L21 AlFeCo2, uniaxial [001] strain of -2.4% | PBEsol+DMFT | max. long-lived d moment (PM state) 2.532 μ_B | maximum short-time (τ = 0) d-shell moment 2.751 μ_B
PdTiGe (space group #189) | PBEsol+DMFT | max. long-lived d moment (PM state) 0.154 μ_B | maximum short-time (τ = 0) d-shell moment 1.641 μ_B | ratio of the quasiparticle effective mass to the band mass 1.191
Nb2N (space group P42/mnm) | PBEsol+DMFT | max. long-lived d moment (PM state) 0.078 μ_B | maximum short-time (τ = 0) d-shell moment 1.680 μ_B | ratio of the quasiparticle effective mass to the band mass 1.112
Al2Ti (space group #10) | PBEsol+DMFT | max. long-lived d moment (PM state) 0.179 μ_B | maximum short-time (τ = 0) d-shell moment 1.648 μ_B | ratio of the quasiparticle effective mass to the band mass 1.178